First-principles data

hexagonal Ru₂Co (space group No. 189) by r2SCAN meta-GGA (remark: doubtful) => basal-plane Drude plasma energy ħω_p 4.175 eV
trigonal SrInAlGe₂ (space group No. 156) by DFT (PBEsol) (remark: doubtful) => basal-plane Drude plasma energy ħω_p 2.289 eV
tetragonal Ca₂CuAuN (space group No. 123) by r2SCAN meta-GGA (remark: doubtful) => basal-plane Drude plasma energy ħω_p 3.461 eV
TiRh2Al (space group I4/mmm) by DFT (PBEsol) (remark: doubtful) => basal-plane Drude plasma energy ħω_p 1.589 eV
tetragonal MoRh₂Al (space group No. 139) by DFT (PBEsol) => basal-plane Drude plasma energy ħω_p 4.661 eV, Drude ħω_p (c-axis component) 4.019 eV, ⟨ρλ⟩ (orientational average) 9.641 10⁻¹⁶ Ω m², basal-plane ρλ 9.055 10⁻¹⁶ Ω m², ρλ product along [001] 11.07 10⁻¹⁶ Ω m², Poisson's ratio (Voigt–Reuss–Hill average) 0.364
LuScSe2 (space group R3m) by r2SCAN meta-GGA (remark: doubtful) => basal-plane Drude plasma energy ħω_p 2.137 eV
tetragonal HfRh₂Ga (space group No. 139) by r2SCAN meta-GGA (remark: doubtful) => basal-plane Drude plasma energy ħω_p 1.960 eV
rhombohedral Sc₂SnAs (space group No. 166) by r2SCAN meta-GGA (remark: doubtful) => basal-plane Drude plasma energy ħω_p 4.129 eV, Drude ħω_p (c-axis component) 2.205 eV, ρλ product along [001] 46.35 10⁻¹⁶ Ω m²
tetragonal LaScOs (space group No. 129) by r2SCAN meta-GGA (remark: doubtful: two programs disagree under PBEsol) => basal-plane Drude plasma energy ħω_p 2.872 eV, ⟨ρλ⟩ (orientational average) 21.17 10⁻¹⁶ Ω m², basal-plane ρλ 21.72 10⁻¹⁶ Ω m²